Computed values

[r2SCAN+rVV10] Mg5Ni2ZnSb2Te4 (R3m): calculated E_g = 0.00 eV
[HSE] Rb2CdZn5O7 (Pmn21): calculated E_g^dir = 2.22 eV, calculated SOC-corrected band gap = 2.22 eV
[r²SCAN] Li2Nb3Ga7O2 (Pmma): formation enthalpy = -0.82 eV per atom
[r²SCAN] Au2InGe3As (Pmma) (remark: with spin-orbit coupling): formation energy with respect to competing phases = 102 meV atom⁻¹